formula & space group & method & volume per atom [Å3/atom] \\
\hline
monoclinic Ir2Al8Ge & C2/m, No. 12 & DFT-r2SCAN & 16 \\